DFT results

## Cr6Fe11C5 [C2/m]
GGA-PBE results
ΔHf: 0.03 eV atom⁻¹

## InSe4V [P2_1/c], +1% uniaxial strain along [010]
GGA-PBEsol results
cell volume per atom: 21.2 Å^3/atom

## Cu3PtSn4 [P2/m], +2% biaxial strain in the (010) plane
GGA-PBE results
cell volume per atom: 20.1 Å^3/atom

## Co2GeNi2Si [P3m1]
GGA-PBE results
ΔHf: -0.31 eV atom⁻¹